Simulation summary

[r2SCAN meta-GGA] indium gallium oxide (amorphous, 3 In per 1 Ga), O atom (bonded to 4 In; 2.80 Å from the defect) at interstitial H (charge -1; as H on metal; nearest metals In at 1.8 Å, In at 2.2 Å, In at 2.5 Å, In at 3.0 Å and In at 3.1 Å) (remark: such values missed their lab check; a learned potential made the glass; usually not the lowest form at this charge): ¹⁷O quadrupolar coupling constant C_Q = 4.45 MHz, EFG asymmetry parameter η = 0.50
[r2SCAN meta-GGA] amorphous indium gallium zinc oxide with an atomic ratio of In:Ga:Zn = 3:1:2, O atom (of a hydroxyl; neighbours In at 2.14 Å (which has 6 O), In at 2.19 Å (6 O); H at 0.979 Å; 0.98 Å from the defect) at interstitial H (charge -1; as a hydroxyl; nearest metals Zn at 2.2 Å, In at 2.4 Å, In at 2.6 Å, In at 2.7 Å and Ga at 3.0 Å) (remark: such values missed their lab check; a learned potential made the glass; metals trap two of the electrons, and in HSE06 such forms are almost never as stable as charge +1; the sign means little, as η is near 1): ¹⁷O quadrupolar coupling constant C_Q = -5.76 MHz, EFG asymmetry parameter η = 0.86
[LAK on r²SCAN geometries] amorphous indium gallium zinc oxide with an atomic ratio of In:Ga:Zn = 1:1:2, O atom (bonded to 2 In and 2 Zn; 2.80 Å from the defect) at an O vacancy (charge +2; the missing O was bonded to 1 In, 1 Ga and 2 Zn; nearest metals Zn at 2.4 Å, Zn at 2.4 Å, Ga at 2.6 Å, Zn at 3.3 Å and Ga at 3.4 Å) (remark: such values missed their lab check; a learned potential made the glass; includes a lasting rearrangement of the glass; the sign means little, as η is near 1): ¹⁷O quadrupolar coupling constant C_Q = -1.31 MHz
[LAK on r²SCAN geometries] amorphous indium gallium zinc oxide with an atomic ratio of In:Ga:Zn = 1:3:6, O atom (bonded to 1 In and 2 Zn; 3.65 Å from the defect) at an O vacancy (charge +2; the missing O was bonded to 2 In, 1 Ga and 1 Zn; nearest metals In at 2.0 Å, Zn at 2.2 Å, Ga at 2.3 Å, In at 2.7 Å and Zn at 3.3 Å) (remark: such values missed their lab check; a learned potential made the glass; includes a lasting rearrangement of the glass): ¹⁷O quadrupolar coupling constant C_Q = 4.19 MHz
[r2SCAN meta-GGA] amorphous In-Ga-Zn oxide (In:Ga:Zn = 3:1:1), O atom (bonded to 3 In and 1 Ga; 2.89 Å from the defect) at an O vacancy (charge 0; the missing O was bonded to 3 In; nearest metals In at 1.9 Å, In at 1.9 Å, In at 2.0 Å, Ga at 3.5 Å and In at 3.8 Å) (remark: such values missed their lab check; a learned potential made the glass): ¹⁷O quadrupolar coupling constant C_Q = 2.43 MHz, EFG asymmetry parameter η = 0.58
[r2SCAN meta-GGA] amorphous In-Zn oxide (In:Zn = 1:5), O atom (bonded to 1 In and 3 Zn; 3.76 Å from the defect) at interstitial H (charge +1; as a hydroxyl; nearest metals Zn at 2.5 Å, Zn at 2.5 Å, Zn at 2.5 Å, Zn at 2.6 Å and Zn at 2.7 Å) (remark: such values missed their lab check; a learned potential made the glass): ¹⁷O quadrupolar coupling constant C_Q = 2.14 MHz, EFG asymmetry parameter η = 0.61
[HSE06 on r²SCAN geometries] amorphous InGaZnO₄ (a-InGaZnO₄), O atom (bonded to 1 In, 1 Ga and 1 Zn at 1.83 to 2.25 Å), quenched structure 5, no defects (remark: such values missed their lab check; a learned potential made the glass): ¹⁷O quadrupolar coupling constant C_Q = 6.03 MHz
[r2SCAN meta-GGA] amorphous indium gallium zinc oxide with an atomic ratio of In:Ga:Zn = 4:1:1, O atom (bonded to 4 In; 2.91 Å from the defect) at interstitial H (charge -1; as a hydroxyl; nearest metals Zn at 2.2 Å, In at 2.4 Å, In at 2.6 Å, Ga at 2.7 Å and Zn at 3.2 Å) (remark: such values missed their lab check; a learned potential made the glass; the structure isn't a minimum in HSE06; metals trap two of the electrons, and in HSE06 such forms are almost never as stable as charge +1; includes a lasting rearrangement of the glass): ¹⁷O quadrupolar coupling constant C_Q = -2.15 MHz, EFG asymmetry parameter η = 0.39
[LAK on r²SCAN geometries] amorphous Ga-Zn oxide (Ga:Zn = 2:1), O atom (neighbours Ga at 1.86 Å (which has 4 O), Ga at 1.93 Å (5 O), Ga at 1.99 Å (4 O); 2.18 Å from the defect) at an O vacancy holding one H (charge -1; as H on metal; the missing O was bonded to 3 Ga; nearest metals Ga at 1.9 Å, Ga at 1.9 Å, Ga at 2.3 Å, Zn at 3.2 Å and Ga at 3.3 Å) (remark: such values missed their lab check; a learned potential made the glass; metals trap two of the electrons, and in HSE06 such forms are almost never as stable as charge +1): ¹⁷O quadrupolar coupling constant C_Q = 5.63 MHz, EFG asymmetry parameter η = 0.43
[LAK on r²SCAN geometries] indium gallium oxide (amorphous, 1 In per 2 Ga), O atom (bonded to 2 In and 2 Ga; 2.80 Å from the defect) at interstitial H (charge +1; as a hydroxyl; nearest metals Ga at 2.4 Å, Ga at 2.5 Å, In at 2.6 Å, In at 2.9 Å and In at 3.1 Å) (remark: such values missed their lab check; a learned potential made the glass): ¹⁷O quadrupolar coupling constant C_Q = -0.93 MHz
[HSE06 on r²SCAN geometries] amorphous In-Ga-Zn oxide (In:Ga:Zn = 1:3:2), O atom (neighbours Ga at 1.83 Å (which has 4 O), Zn at 1.92 Å (4 O), Zn at 1.92 Å (4 O); 3.5 Å from the defect) at an O vacancy (charge 0; the missing O was bonded to 2 In and 1 Ga; nearest metals Ga at 1.6 Å, In at 1.7 Å, In at 2.2 Å, Zn at 2.7 Å and Ga at 2.7 Å) (remark: such values missed their lab check; a learned potential made the glass): ¹⁷O quadrupolar coupling constant C_Q = 5.09 MHz, EFG asymmetry parameter η = 0.76
[LAK on r²SCAN geometries] indium zinc oxide (amorphous, 1 In per 1 Zn), O atom (bonded to 2 In and 1 Zn; 2.53 Å from the defect) at an O vacancy holding two H (charge 0; as two H on metals; the missing O was bonded to 3 In and 1 Zn; nearest metals Zn at 1.9 Å, In at 2.1 Å, In at 2.2 Å, In at 2.7 Å and Zn at 3.2 Å) (remark: such values missed their lab check; a learned potential made the glass; the sign means little, as η is near 1): ¹⁷O quadrupolar coupling constant C_Q = 3.08 MHz
[r2SCAN meta-GGA] amorphous In-Ga oxide (In:Ga = 2:1), O atom (bonded to 4 In; 3.24 Å from the defect) at interstitial H (charge +1; as a hydroxyl; nearest metals Ga at 2.3 Å, Ga at 2.5 Å, In at 2.7 Å, In at 3.1 Å and In at 3.3 Å) (remark: such values missed their lab check; a learned potential made the glass; includes a lasting rearrangement of the glass): ¹⁷O quadrupolar coupling constant C_Q = 1.31 MHz, EFG asymmetry parameter η = 0.67
[r2SCAN meta-GGA] amorphous indium gallium zinc oxide with an atomic ratio of In:Ga:Zn = 4:2:3, O atom (bonded to 1 In, 1 Ga and 1 Zn; 3.33 Å from the defect) at an O vacancy (charge +2; the missing O was bonded to 1 In, 1 Ga and 1 Zn; nearest metals Zn at 2.0 Å, Ga at 2.5 Å, In at 2.5 Å, Zn at 3.2 Å and Ga at 3.6 Å) (remark: such values missed their lab check; a learned potential made the glass): ¹⁷O quadrupolar coupling constant C_Q = 3.29 MHz, EFG asymmetry parameter η = 0.21
[r²SCAN with semicore states] amorphous Ga₂O₃ (a-Ga₂O₃), O atom (bonded to 3 Ga at 1.86 to 2.00 Å), quenched structure 4, no defects (remark: such values missed their lab check; a learned potential made the glass): ¹⁷O quadrupolar coupling constant C_Q = 5.20 MHz
[LAK on r²SCAN geometries] amorphous indium gallium zinc oxide with an atomic ratio of In:Ga:Zn = 2:2:1, O atom (bonded to 3 Ga; 3.17 Å from the defect) at interstitial H (charge +1; as a hydroxyl; nearest metals Ga at 2.3 Å, Ga at 2.5 Å, Ga at 2.5 Å, In at 2.6 Å and Zn at 3.0 Å) (remark: such values missed their lab check; a learned potential made the glass): ¹⁷O quadrupolar coupling constant C_Q = -2.68 MHz